Compound & Symmetry & Case & Method & Result \\
\hline
ScGe3O6H3 & R3m & - & GGA-PBEsol & electron effective mass m* 0.80 m_e \\
InSc2S & R-3m & -1.5% uniaxial strain along [1-100] & DFT-LDA & density of electronic states g(E) within roughly 0.2 eV on either side of the Fermi level 0.487 states/eV per atom; Fermi velocity averaged over the Fermi surface 4.047 10⁵ m/s; E_strain 1.434 meV/atom; uniaxial stress (tension positive) -1.607 GPa \\